We ran r²SCAN on Ho4Ni11In20 [C2/m] and found that its nearest neighbours (Ni–Ni) is 2.58 Å, its nearest neighbours (Ni–In) is 2.61 Å, its nearest neighbours (Ho–Ni) is 3.09 Å and its nearest neighbours (Ho–In) is 3.13 Å.
We ran r²SCAN on CaMg2AgAu4 [R-3m] and found that its nearest neighbours (Ag–Au) is 2.76 Å, its nearest neighbours (Mg–Au) is 2.76 Å and its nearest neighbours (Ca–Au) is 3.06 Å.
When ordered Ba0.75Ca0.25Se [P4/mmm] is calculated with r2SCAN+rVV10, the nearest neighbours (Ca–Se) is 3.04 Å and the nearest neighbours (Ba–Se) is 3.14 Å.
When La2Pt4Zn5 [Fmmm] is calculated with r²SCAN, the nearest neighbours (Pt–Zn) is 2.54 Å and the nearest neighbours (La–Pt) is 3.09 Å.
When Y2Sc3 [R-3m] is calculated with r²SCAN, the nearest neighbours (Sc–Sc) is 3.32 Å and the nearest neighbours (Y–Y) is 3.43 Å.
We ran r²SCAN on KSrCuH4 [P21/m] and found that its nearest neighbours (Cu–H) is 1.60 Å, its nearest neighbours (Sr–H) is 2.52 Å and its nearest neighbours (K–H) is 2.82 Å.
When CaCoRhAs2 [I-4m2] is calculated with r²SCAN, the nearest neighbours (Co–As) is 2.40 Å, the nearest neighbours (Rh–As) is 2.40 Å and the nearest neighbours (Ca–As) is 3.19 Å.
We ran r²SCAN on Ti4PtN2 [Cmcm] and found that its nearest neighbours (Ti–N) is 2.08 Å and its nearest neighbours (Ti–Pt) is 2.54 Å.
We ran r²SCAN on Ba3CuTe2O9 [P-3m1] and found that its nearest neighbours (Te–O) is 1.94 Å, its nearest neighbours (Cu–O) is 2.17 Å and its nearest neighbours (Ba–O) is 2.92 Å.
When NaFeW2O8 [P2/c] is calculated with r2SCAN+U, the nearest neighbours (W–O) is 1.72 Å, the nearest neighbours (Fe–O) is 1.94 Å and the nearest neighbours (Na–O) is 2.33 Å.
We ran r²SCAN on YRh2In5 [Immm] and found that its nearest neighbours (Rh–In) is 2.68 Å and its nearest neighbours (Y–Rh) is 3.20 Å.
When Ca4Ag3In [Pmm2] is calculated with r²SCAN, the nearest neighbours (Ag–Ag) is 2.88 Å, the nearest neighbours (Ag–In) is 2.91 Å and the nearest neighbours (Ca–Ag) is 3.13 Å.
We ran r2SCAN+U on Na2CoCl6 [P21/c] and found that its nearest neighbours (Co–Cl) is 2.26 Å and its nearest neighbours (Na–Cl) is 2.81 Å.
When BiNiSe [Pmn21] is calculated with r²SCAN, the nearest neighbours (Ni–Se) is 2.44 Å and the nearest neighbours (Bi–Ni) is 2.65 Å.
We ran r²SCAN on MgMnNi4 [F-43m] and found that its nearest neighbours (Ni–Ni) is 2.36 Å, its nearest neighbours (Mg–Ni) is 2.77 Å and its nearest neighbours (Mn–Ni) is 2.77 Å.
We ran r²SCAN on TmSbO4 [P21/c] and found that its nearest neighbours (Sb–O) is 1.94 Å and its nearest neighbours (Tm–O) is 2.17 Å.
When copper(II) hexafluorotitanate [C2/c] is calculated with r²SCAN, the nearest neighbours (Ti–F) is 1.83 Å and the nearest neighbours (Cu–F) is 1.92 Å.
When La2YBi2 [P4/mbm] is calculated with r2SCAN+rVV10, the nearest neighbours (Y–Bi) is 3.25 Å and the nearest neighbours (La–Bi) is 3.27 Å.
We ran r²SCAN on Th2Cu4GaSi3 [P-4m2] and found that its nearest neighbours (Cu–Si) is 2.36 Å, its nearest neighbours (Cu–Ga) is 2.44 Å and its nearest neighbours (Th–Si) is 3.13 Å.
We ran r²SCAN on Ti4Ta2Nb5 [P-1] and found that its nearest neighbours (Ta–Nb) is 2.81 Å, its nearest neighbours (Nb–Nb) is 2.82 Å and its nearest neighbours (Ti–Ti) is 2.82 Å.
We ran r²SCAN on Ag3ZnGa3 [P63/m] and found that its nearest neighbours (Ag–Ga) is 2.77 Å and its nearest neighbours (Ag–Zn) is 2.79 Å.
When Zn2NiPaO6 [C2/c] is calculated with r2SCAN+U, the nearest neighbours (Ni–O) is 1.90 Å, the nearest neighbours (Zn–O) is 1.92 Å and the nearest neighbours (Pa–O) is 2.13 Å.
When Cs2KPaS4 [P2/m] is calculated with r2SCAN+rVV10, the nearest neighbours (Pa–S) is 2.55 Å, the nearest neighbours (K–S) is 3.11 Å and the nearest neighbours (Cs–S) is 3.37 Å.
When YMgRhAg [F-43m] is calculated with r²SCAN, the nearest neighbours (Mg–Rh) is 2.92 Å, the nearest neighbours (Y–Ag) is 2.92 Å and the nearest neighbours (Y–Rh) is 2.92 Å.